DFT results

formula	space group	experiment	method	calculated VBM–CBM gap [eV]
ScRhB	P-62m	-	r2SCAN	0.00
Ga3 Hg2 In1 Te8	P-4	-	DD-r²SCANH with spin-orbit coupling	1.29
Mn1 O6 Pb2 Si1	C2/c	-	r²SCAN+U	1.90
BeGaAlTe4	I-4	-	r²SCAN+rVV10	1.27
Cu3 Se2 Tl1	P-3m1	-	r²SCANh	1.54
Li5 O13 Tc3	P2_1	-	DD-r²SCANH with spin-orbit coupling	3.49
Ge2 In1 Li3 Zn1	R3m	-	HSE06	0.18
zinc manganite (ZnMn2O4)	I4_1/a	ZnMn2O4 (spinel, I41/amd): band gap = 1.7 eV (p-type)	r2SCAN	0.82
HfGeF8	P42/m	-	HSE06	8.68
Cu2 O3 Ti1	C2/m	-	HSE06	2.49
L12 TaCo3	Pm-3m	-	r2SCAN	0.00
Be2 H9 Nb1	P1	-	PBE0	4.31
palladium(II) sulfate (PdSO4)	C2/c	-	r2SCAN	1.47
Cu2FeSnS4	Pmn21	Cu2FeSnS4 (I-42m): band gap = 1.3 eV	r2SCAN	0.51
K2 Pt1 Te2	Immm	-	an optimally tuned hybrid with spin-orbit coupling	1.74
Au1 N6 Na3	P-3m1	-	HSE06	1.15